Task: estimate the r2SCAN result for a Ga atom (bonded to 4 O; 3.33 Å from the defect) at interstitial H (charge +1; as a hydroxyl; nearest metals Ga at 2.3 Å, Ga at 2.4 Å, Ga at 2.6 Å, Ga at 3.3 Å and Ga at 3.3 Å) in amorphous Ga-Zn-O with Ga:Zn = 2:1 (remark: such values missed their lab check; a learned potential made the glass).
Answer: gallium-71 quadrupolar coupling C_Q -6.5 MHz and EFG asymmetry parameter η 0.16

Q: What does r2SCAN give for a Ga atom (bonded to 4 O; 3.90 Å from the defect) at an O vacancy (charge 0; the missing O was bonded to 2 Ga and 1 Zn; nearest metals Ga at 1.6 Å, Ga at 1.6 Å, Zn at 2.3 Å, Ga at 2.9 Å and Ga at 3.2 Å) in amorphous Ga-Zn-O with Ga:Zn = 5:1 (remark: such values missed their lab check; a learned potential made the glass)?
A: The gallium-71 quadrupolar coupling C_Q is -11.0 MHz and the EFG asymmetry parameter η is 0.45.